First-principles data

GGA-PBE run on disilver sulfide (Cmcm) finished: unit-cell parameter a = 4.600 angstrom, b lattice parameter = 7.422 angstrom, unit-cell edge length c = 7.960 angstrom, density ρ = 6.056 g/cm3, mean nearest-neighbor separation = 2.445 angstrom, minimum atomic pair distance r_min = 2.403 angstrom; vs experiment: Ag2S (α, monoclinic, P21/c): density 7.234 g/cm³ (pycnometric)
vdW-DF run on InAlO₃ (R3c) (remark: doubtful: it includes the strain energy of another functional's geometry) finished: enthalpy of formation = -2.33 eV atom⁻¹
RPBE run on CuMgS₂(100) slab (C2/m), 6.7-Å-thick slab finished: electronic DOS in a window of about ±0.2 eV centered on the Fermi energy = 0.527 states/eV per atom
GGA-PBE run on ordered ZrAs₁.₅P₀.₅ (Pm), neutral V_As (site 5 of 6), supercell of 24 atoms finished: average outward displacement of the defect's nearest neighbors = 0.015 angstrom, maximum atomic displacement in the host lattice = 0.098 angstrom
r²SCAN run on HfSn₃Te₂S₆, freestanding sheet finished: electronic DOS in a window of about ±0.4 eV centered on the Fermi energy = 0.136 states/eV per atom
SCAN run on ZrTa2C3 (P-3m1), (10-10) surface, 5.5 Å film finished: WF = 4.59 eV
RPBE+D3 run on In₂GaSb₃(112̄0) slab (P3m1), 6.8-Å-thick slab finished: electron affinity χ = 4.17 eV
PBE+D3 run on BiSb₃Te₆, neutral V_Sb (site 3 of 3) in a sheet, supercell of 20 atoms (remark: doubtful) finished: WF = 5.05 eV
BLYP run on Ge₅Si₂ (C2/m), Sb_Ge (site 1 of 5), 10% Sb doping finished: computed widest gap in the density of states around EF = 0.392 eV, computed energy gap between occupied and unoccupied states = 0.000 eV
GGA-PBE run on Ru₂NiCu(112̄0) slab (R3̄m), 3.9-Å-thick slab finished: WF = 4.04 eV
GGA-PBE run on hafnium(IV) oxide(100) slab (P4₂/nmc), 3.6-Å-thick slab finished: electron affinity χ = 2.25 eV; vs experiment: HfO2 (phase not stated): electron affinity 2.7 eV
GGA-PBEsol run on Al₃InB₂N₆ (P1) finished: low-frequency dielectric constant = 10.5
HSE run on rock-salt PbTe (Fm-3m), (001) surface, 9.7 Å film finished: VBM depth below vacuum = 4.73 eV; vs experiment: PbTe (Fm-3m): ionisation energy 5 eV (sum of gap and electron affinity)
r²SCAN run on HfTiN2 (P4/mmm), Nb substituting for Hf, 1 in 8 finished: unit-cell parameter a = 3.108 angstrom, unit-cell edge length c = 4.385 angstrom, ⟨d⟩ from the doped site to its 6 NNs = 2.221 angstrom, change in cell volume per atom = -0.446 %
PBE+D3(BJ) run on zhangpeishanite (BaFCl), neutral V_Ba, supercell of 24 atoms finished: net spin magnetization integrated over the cell = 2 Bohr magnetons, largest atomic spin magnetic moment = 0.319 Bohr magnetons
GGA-PBE run on ordered Ga₀.₅Al₁.₅O₃ (Cm) finished: harmonic average of the effective mass of holes over crystal directions = 4.279 mₑ
mBJ run on CdZn₂S₃ (R3), Hg_Zn (site 2 of 2), 1 out of 8 finished: computed widest gap in the density of states around EF = 2.613 eV, computed energy gap between occupied and unoccupied states = 2.613 eV
LDA run on Se5S (C2), neutral Se vacancy (site 3 of 3), 36-atom cell, Se-rich (remark: doubtful: it includes the strain energy of another functional's geometry) finished: energy of formation = 1.47 eV
GGA-PBEsol run on SnGeSi (P3m1) finished: unit-cell parameter a = 4.163 angstrom, unit-cell edge length c = 10.22 angstrom
r²SCAN run on SnGe₂SiO₈ (C2/m), neutral V_O (next to 2 Ge and 1 Sn), 36-atom supercell, referenced to the pure elements finished: energy of formation = 4.46 eV
GGA-PBE run on BaAlBTiO₆ (R3) (remark: doubtful: the cell and its end members may not have kept one structure) finished: BaB₂TiO₆–BaAl₂TiO₆ mixing energy (R3̄ endmembers as reference) = 62.61 meV per atom
GGA-PBE run on Ba₂ZrSnO₆ (Fm3̄m), Nb_Zr, 1 out of 4 finished: unit-cell parameter a = 8.405 angstrom, ⟨d⟩ from the doped site to its 6 NNs = 2.063 angstrom, change in cell volume per atom = -0.420 %
GGA-PBE run on MgZnO2 (P3m1), neutral Zn vacancy, 36-atom cell finished: average outward displacement of the defect's nearest neighbors = 0.238 angstrom, maximum atomic displacement in the host lattice = 0.285 angstrom
GGA-PBEsol run on CdZnTe2 (I-42d), (110) surface, 6.7 Å film finished: γ_surf = 0.32 J/m²